First-principles data

AlMe2Cl on clean Cu(111) (undissociated, 1.14 molecules/nm²) was studied in vdW-DF2, where its shortest bond from adsorbate Cl to surface Cu equals 2.67 Å.